Simulation summary

Compound; Symmetry; Method; Result
CdNi2O3; P-3m1; r²SCAN+U; theoretical energy gap 1.41 eV
InOF (indium oxide fluoride); No. 70; HSE06; theoretical energy gap 3.11 eV
ZnSn₃S₄; No. 160; r²SCAN+rVV10; "ρ_calc 4.45 g/cm^3; cohesive energy (E_coh) 3.53 eV per atom"
Er₂RhPtH; No. 123; r2SCAN; formation energy -1.02 eV per atom